First-principles data

* NbVCr2Al2 (space group P-3m1): r2SCAN meta-GGA (remark: the magnetic order is undecided) max. atomic moment 3.10 Bohr magnetons, Js 0.13 T, absolute value of the spin polarization at EF 85 %, magnetic energy difference ΔE = E_other − EFM (lowest-energy other order) -106.7 meV per magnetic atom
* RbBa₃Ni₂Ir₂O₁₂ (space group P-6m2, no. 187): r2SCAN meta-GGA (remark: the magnetic order is undecided) max. atomic moment 1.75 Bohr magnetons, Js 0.30 T, absolute value of the spin polarization at EF 100 %, magnetic energy difference ΔE = E_other − EFM (lowest-energy other order) 0.0 meV per magnetic atom
* LiFe2(PO4)3 (space group R-3): r²SCAN+U max. atomic moment 3.96 Bohr magnetons, Js 0.00 T, magnetic energy difference ΔE = E_other − EFM (lowest-energy other order) -2.2 meV per magnetic atom
* Magnéli phase Ti6O11 (space group P-1): r²SCAN+U max. atomic moment 0.58 Bohr magnetons, Js 0.00 T, magnetic energy difference ΔE = E_other − EFM (lowest-energy other order) -3 meV per magnetic atom
* MnFe₃SiB₄ (space group P4₂mc, no. 105): r2SCAN meta-GGA max. atomic moment 2.13 Bohr magnetons, Js 1.10 T, absolute value of the spin polarization at EF 24 %, magnetic energy difference ΔE = E_other − EFM (lowest-energy other order) 18.9 meV per magnetic atom
* Ni4Co3V9B18N18Cl32 (space group Cm): r²SCAN+rVV10 (remark: the magnetic order is undecided) max. atomic moment 2.58 Bohr magnetons, Js 0.08 T, magnetic energy difference ΔE = E_other − EFM (lowest-energy other order) -39 meV per magnetic atom
* Mn3MoN4 (space group C2/m): r2SCAN meta-GGA max. atomic moment 3.89 Bohr magnetons, Js 0.00 T, absolute value of the spin polarization at EF 0.00 %, magnetic energy difference ΔE = E_other − EFM (lowest-energy other order) -168 meV per magnetic atom
* NiTiMoO₆ (nickel titanium molybdenum oxide) (space group P-31c, no. 163): r²SCAN+U max. atomic moment 1.66 Bohr magnetons, Js 0.00 T, magnetic energy difference ΔE = E_other − EFM (lowest-energy other order) -8 meV per magnetic atom
* TaFeAl2 (space group R3m): r2SCAN meta-GGA (remark: the magnetic order is undecided) max. atomic moment 2.91 Bohr magnetons, Js 0.00 T, absolute value of the spin polarization at EF 0.00 %, magnetic energy difference ΔE = E_other − EFM (lowest-energy other order) -56 meV per magnetic atom
* Au2(O2)F6 (space group P-31m): r²SCAN+rVV10 (remark: the magnetic order is undecided) max. atomic moment 0.88 Bohr magnetons, Js 0.11 T, magnetic energy difference ΔE = E_other − EFM (lowest-energy other order) -164 meV per magnetic atom
* CuNi4Se5 (space group Cmcm): r²SCAN+rVV10 max. atomic moment 1.03 Bohr magnetons, Js 0.00 T, absolute value of the spin polarization at EF 0.00 %
* GdO₂ (gadolinium oxide) (space group C2/m, no. 12): r2SCAN meta-GGA max. atomic moment 6.85 Bohr magnetons, Js 0.00 T, magnetic energy difference ΔE = E_other − EFM (lowest-energy other order) -3 meV per magnetic atom
* BaFeTaO₅ (barium iron tantalum oxide) (space group P-1, no. 2): r²SCAN+U max. atomic moment 3.92 Bohr magnetons, Js 0.00 T, magnetic energy difference ΔE = E_other − EFM (lowest-energy other order) -7.3 meV per magnetic atom
* Ti₂O₃ (titanium(III) oxide) (space group Pbcn, no. 60): r²SCAN+U max. atomic moment 0.68 Bohr magnetons, Js 0.00 T, magnetic energy difference ΔE = E_other − EFM (lowest-energy other order) -12.1 meV per magnetic atom
* Cr₂Th₃N₆ (chromium thorium nitride) (space group I4/mmm, no. 139): r2SCAN meta-GGA max. atomic moment 1.74 Bohr magnetons, Js 0.00 T, absolute value of the spin polarization at EF 0.00 %, magnetic energy difference ΔE = E_other − EFM (lowest-energy other order) -97.6 meV per magnetic atom
* BaLaNb₂O₇ (barium lanthanum niobium oxide) (space group Imma, no. 74): r2SCAN meta-GGA max. atomic moment 0.28 Bohr magnetons, Js 0.07 T, absolute value of the spin polarization at EF 100 %, magnetic energy difference ΔE = E_other − EFM (lowest-energy other order) 16 meV per magnetic atom
* Sc₃Co₃Ge₂As (space group P-62m, no. 189): r2SCAN meta-GGA (remark: the magnetic order is undecided) max. atomic moment 1.55 Bohr magnetons, Js 0.00 T, absolute value of the spin polarization at EF 0.00 %, magnetic energy difference ΔE = E_other − EFM (lowest-energy other order) -3.5 meV per magnetic atom
* NiZr₂O₅ (nickel zirconium oxide) (space group P2₁/c, no. 14): r²SCAN+U max. atomic moment 1.65 Bohr magnetons, Js 0.00 T, magnetic energy difference ΔE = E_other − EFM (lowest-energy other order) -60 meV per magnetic atom
* ZnFe₂GeN₄ (space group I-42m, no. 121): r2SCAN meta-GGA max. atomic moment 3.38 Bohr magnetons, Js 0.00 T, magnetic energy difference ΔE = E_other − EFM (lowest-energy other order) -578 meV per magnetic atom
* GdZrO₄ (gadolinium zirconium oxide) (space group P2₁/c, no. 14): r2SCAN meta-GGA max. atomic moment 6.81 Bohr magnetons, Js 0.00 T, magnetic energy difference ΔE = E_other − EFM (lowest-energy other order) -1 meV per magnetic atom
* AgInCr4S8 (space group F-43m): r2SCAN meta-GGA max. atomic moment 2.78 Bohr magnetons, Js 0.52 T, magnetic energy difference ΔE = E_other − EFM (lowest-energy other order) 5 meV per magnetic atom
* Zr-Co-Pd compound ZrCoPd₂ (space group P3m1, no. 156): r2SCAN meta-GGA (remark: the magnetic order is undecided) max. atomic moment 1.47 Bohr magnetons, Js 0.18 T, absolute value of the spin polarization at EF 48 %, magnetic energy difference ΔE = E_other − EFM (lowest-energy other order) 0.0 meV per magnetic atom
* CaAl₂TaS₆ (calcium aluminum tantalum sulfide) (space group P1, no. 1): r2SCAN meta-GGA (remark: the magnetic order is undecided) max. atomic moment 0.31 Bohr magnetons, Js 0.01 T, absolute value of the spin polarization at EF 7 %, magnetic energy difference ΔE = E_other − EFM (lowest-energy other order) 0.0 meV per magnetic atom
* Mn₂InCrS₆ (manganese indium chromium sulfide) (space group C2/c, no. 15): r²SCAN+rVV10 (remark: the magnetic order is undecided) max. atomic moment 4.01 Bohr magnetons, Js 0.65 T, absolute value of the spin polarization at EF 100 %, magnetic energy difference ΔE = E_other − EFM (lowest-energy other order) 1.4 meV per magnetic atom
* Mn₃GaH (manganese gallium hydride) (space group P4mm, no. 99): r2SCAN meta-GGA max. atomic moment 2.79 Bohr magnetons, Js 0.00 T, absolute value of the spin polarization at EF 0.00 %, magnetic energy difference ΔE = E_other − EFM (lowest-energy other order) -40 meV per magnetic atom
* SrCu3O3 (space group P1): r2SCAN meta-GGA max. atomic moment 0.36 Bohr magnetons, Js 0.00 T, magnetic energy difference ΔE = E_other − EFM (lowest-energy other order) -4 meV per magnetic atom
* Cu₃FeGa₂Rh₂O₉ (space group P-6m2, no. 187): r²SCAN+U+rVV10 (remark: the magnetic order is undecided) max. atomic moment 3.57 Bohr magnetons, Js 0.00 T
* CaCuO₂ (calcium copper oxide) (space group P6₁22, no. 178): r²SCAN+U max. atomic moment 0.60 Bohr magnetons, Js 0.00 T, magnetic energy difference ΔE = E_other − EFM (lowest-energy other order) -122 meV per magnetic atom; vs experiment: CaCuO2 (P4/mmm): ordered moment 0.51 μB (for Cu)
* NaBiAlOsO₆ (space group R3, no. 146): HSE06 hybrid DFT max. atomic moment 1.39 Bohr magnetons, Js 0.00 T, magnetic energy difference ΔE = E_other − EFM (lowest-energy other order) -32 meV per magnetic atom
* Ta₂V₆Fe₄Ru₁₂ZnGe₇ (space group F-43m, no. 216): r2SCAN meta-GGA max. atomic moment 2.15 Bohr magnetons, Js 0.00 T, absolute value of the spin polarization at EF 0.00 %, magnetic energy difference ΔE = E_other − EFM (lowest-energy other order) -65 meV per magnetic atom
* Cu₂TiO₄ (copper titanium oxide) (space group P2/m, no. 10): r²SCAN+U+rVV10 max. atomic moment 0.66 Bohr magnetons, Js 0.00 T, magnetic energy difference ΔE = E_other − EFM (lowest-energy other order) -41 meV per magnetic atom
* Fe₁₇O₂₄ (iron oxide) (space group Pm, no. 6): r²SCAN+U max. atomic moment 3.91 Bohr magnetons, Js 0.00 T, absolute value of the spin polarization at EF 0.00 %, magnetic energy difference ΔE = E_other − EFM (lowest-energy other order) -218 meV per magnetic atom